First-principles data

Vacancy-assisted diffusion of substitutional chlorine on oxygen sites in hexagonal germanium(IV) oxide (path: the lowest for long-range travel along one line, charge +3) was studied in hybrid DFT (HSE06) (remark: the pair may not be bound; not checked against measurements), where its migration barrier equals 2.53 eV.

Within r²SCAN+rVV10 with spin–orbit coupling, Nb interstitial inside the layer of free-standing monolayer 2H-MoS2 (remark: the same atoms are lower as another defect; such values missed their lab check) is found to have a (+2/+1) CTL above the VBM of -0.68 eV, a (+2/+1) CTL below the CBM of 2.41 eV, a vacuum-referenced (+2/+1) charge transition level of -6.80 eV, a (+1/0) CTL above the VBM of 0.17 eV, a (+1/0) CTL below the CBM of 1.56 eV and a vacuum-referenced (+1/0) charge transition level of -5.95 eV.

A Zn atom (with a share of the trapped electrons; neighbours O at 1.94, 1.97 and 2.04 Å; nearest metal In at 2.66 Å; 1.74 Å from the defect) at an O vacancy (charge 0; the missing O was bonded to 2 In, 1 Ga and 1 Zn; nearest metals Zn at 1.7 Å, In at 2.1 Å, In at 2.1 Å, Ga at 2.5 Å and In at 3.3 Å) in amorphous phase of In-Ga-Zn-O with 1:2:1 cation stoichiometry was studied in DFT (r2SCAN) (remark: such values missed their lab check; a learned potential made the glass; the sign means little, as η is near 1), where its ⁶⁷Zn quadrupolar coupling constant C_Q equals -9.6 MHz and its electric field gradient asymmetry parameter equals 0.91.

Within DFT (r2SCAN), Fe(Si) in moly disilicide [I4/mmm, #139] (element-rich limits at μ_i = μ_i(pure element) or where a vacancy formation energy reaches zero, other compounds neglected) (remark: not checked against measurements; may not be converged with the cell's size) is found to have a dissolution energy of Fe from bulk Fe (Mo-rich) of 1.14 eV and a dissolution energy of Fe from bulk Fe (Si-rich) of 1.85 eV.

Within TASK on r²SCAN geometries, GaAlAs2 (P-4m2) doped with cadmium to 6.8×10²⁰ cm⁻³ (6.25% of the aluminum sites) (periodically doped ordered alloy, neutral impurities, r2SCAN cell parameters from before doping, excluding SOC) (remark: the same calculation in HSE06 missed its lab check) is found to have a computed doping-induced band gap change between the host-like band edges of -0.090 eV.

Within r²SCAN ΔSCF on r²SCAN+rVV10 geometries, a Si atom (bonded to F and 3 C) of intact adsorbed SiMe3F on hydroxylated monoclinic HfO2(-111), with 2.3 terminal OH and 2.3 bridging OH per nm² (coverage 0.76 per nm²) (remark: its lab check passed, but had no case like this; at best metastable, as a reacted form is lower) is found to have a BE(Si 2p3/2) relative to E_vac of the surface prior to adsorption (single-line experimental calibration) of 107.10 eV.

Within rev-vdW-DF2, the reaction Si3H8* → SiH3SiH2* + SiH3* on Ni-terminated δ-Ni2Si(100) (axes b < a < c) precovered with 5.7 Cl per nm² (A = 1.05 nm²) (remark: this method missed its lab check on clean surfaces' barriers; the layer rearranges into a higher form than its reference, and a lower one may exist; an adsorbate has partly split; only an estimate, as no saddle converged) is found to have an E_a of the reverse step, with the products adsorbed apart as the reference of 2.35 eV.

An O atom (bonded to 3 In and 1 Ga; 3.18 Å from the defect) at an O vacancy with one H 3.2 Å away (charge -1; as H on metal; the missing O was bonded to 2 In, 1 Ga and 1 Zn; the metals nearest to the vacant site are Ga at 1.5 Å, In at 1.9 Å, In at 2.1 Å, Ga at 3.7 Å and In at 3.8 Å) in amorphous phase of In-Ga-Zn-O with 4:1:1 cation stoichiometry was studied in LAK on r²SCAN geometries (remark: such values missed their lab check; a learned potential made the glass; it may ionize in a larger cell; metals trap two of the electrons, and in HSE06 such forms are almost never as stable as charge +1; includes a lasting rearrangement of the glass), where its ¹⁷O quadrupole coupling constant (C_Q) equals 2.28 MHz.

Within optB88-vdW//rev-vdW-DF2, SiCH3 adsorbed on a silicon-terminated NbSi2(10-12) slab precovered with 9.8 carbon atoms per nm² (A = 1.53 nm²) (remark: the same calculation in rev-vdW-DF2 missed its lab check on clean surfaces; the surface itself rearranges; the layer rearranges into a lower form than its reference; the search may have missed a lower arrangement of the layer; may include a further rebuilding of the surface; the layer is metastable) is found to have a ΔE_form with CH4, SiH4 and H2 gases as the energy reference of 0.79 eV and a change in adsorbate binding energy from the clean surface (positive = weakened, negative = strengthened) of 1.28 eV.

Within rev-vdW-DF2 on r²SCAN+rVV10 geometries, one Sc adatom on free-standing monolayer h-BN carrying a single Stone-Wales defect (remark: not checked against measurements; a trap on the path costs more to leave; from below, a trap on the path costs more to leave; the highest hop lies on one face, not in the crossing) is found to have a top-to-bottom penetration barrier (E_b) from the as-landed adsorbed state of 3.04 eV and an activation energy for passing through the sheet from below, starting from the landing site of 0.39 eV.

Within DFT (PBEsol), the band of the Si-O stretch of OH bonded to Si (mixed with the bend of OH bonded to Si; motion of the slab's own bonds; 9 modes per cell) at the reacting site before the step O-H* + Hf(OiPr)4 → O-Hf(OiPr)3* + iPrOH on α-cristobalite SiO2(101) surface with 4.9 single silanol groups per nm² (simulation cell of 1.6 nm²) is found to have a bond length averaged over the stretching bonds of 1.641 Å.

Within rev-vdW-DF2, the transition state of S penetration into the stepped Rh(211) surface (between the most stable adsorbed and absorbed (≤ 2.15 Å deep) states of S, at 1.4 atoms/nm²) (remark: the saddle leads to a state with a displaced host atom) is found to have a maximum displacement of the host atoms of 1.47 Å and a host strain energy E_strain of 2.81 eV.